Calculated properties

Sr7Mn4SnSb4O24 (space group P1) by DFT-HSE06 => calculated electronic band gap 2.19 eV
ZnAlPS (space group R3m) by DFT-HSE06 => calculated electronic band gap 2.98 eV
Sn16O31S (space group Cm), spin-unpolarized by r2SCANh => calculated electronic band gap 2.09 eV
Er3Cu3Sb4 (space group I-43d) by HSE06+D3 (remark: 4f levels left out) => calculated electronic band gap 0.64 eV
Ag2MgSiTe4 (space group I-42m) by r2SCANh => calculated electronic band gap 1.52 eV
Li2Ba5W3O15 (space group P63mc) by DFT-HSE06 => calculated electronic band gap 3.40 eV
La24MgAl7O48 (space group Cm) by DFT-HSE06 => calculated electronic band gap 2.23 eV
SrCu4Si2 (space group Cmmm) by DFT-r2SCAN => calculated electronic band gap 0.00 eV